{"compound": "orthorhombic BeGa₂O₄", "space_group": "Pnma", "method": "r2SCAN meta-GGA", "bulk modulus [GPa]": 220}
{"compound": "tetragonal Mn₂FeCo₂", "space_group": "I4/mmm", "method": "phonons alone in PBEsol, with the spins held in order, at 300 K", "phonon-limited resistivity at 300 K [μΩ cm]": 24.86, "phonon-limited mean free path of electrons at 300 K [nm]": 14.0}